tetragonal NaGe5 (P-421m, tetragonal), under uniaxial strain of -2% in the [110] direction by r2SCAN → N(E) within ~0.4 eV of EF 0.176 states/eV per atom, uniaxial stress (+ tensile, − compressive) -2.844 GPa
orthorhombic MoWNb2O8 (Pmmm, orthorhombic) by PBE → N(E) within ~0.4 eV of EF 0.464 states/eV per atom
orthorhombic NbZrHf2O8 (Pmm2, orthorhombic), (001) in-plane biaxial strain of +1.6%, no out-of-plane cell relaxation by PBEsol (remark: doubtful) → N(E) within ~0.4 eV of EF 0.300 states/eV per atom
cubic Ga3Nd (Pm-3m, cubic) by PBEsol → N(E) within ~0.4 eV of EF 1.620 states/eV per atom, maximum local spin moment 3.178 Bohr magnetons
rhombohedral Cr4MgTe8 (R-3m, rhombohedral) by LDA → N(E) within ~0.4 eV of EF 0.486 states/eV per atom, spin polarization ratio near the Fermi energy 50.81 %, maximum local spin moment 2.811 Bohr magnetons
orthorhombic Fe2RbS3 (Cmcm, orthorhombic), uniaxial [100] strain of +1.6%, laterally clamped by PBE → N(E) within ~0.4 eV of EF 0.629 states/eV per atom, spin polarization ratio near the Fermi energy -10.29 %, maximum local spin moment 0.376 Bohr magnetons, strain energy per atom 0.275 meV/atom, uniaxial stress (+ tensile, − compressive) 0.416 GPa
ZrTiTaN3 (P-3m1), P-3m1 order with 33% unlike pairs by PBE → N(E) within ~0.4 eV of EF 0.398 states/eV per atom
trigonal MoZrHfN3 (P3m1, trigonal), (0001) in-plane biaxial strain of +2.4%, no out-of-plane cell relaxation by LDA → N(E) within ~0.4 eV of EF 0.439 states/eV per atom, strain energy per atom 25.16 meV/atom, mean in-plane stress σ∥ (positive = tensile) 15.30 GPa